gaseous SbCl2(OSiMe3)⁺, doublet, cation of: dichloro(trimethylsiloxo)antimony by ωB97X-D3(BJ) → Hirshfeld group spin population of OSi(CH3)3 0.99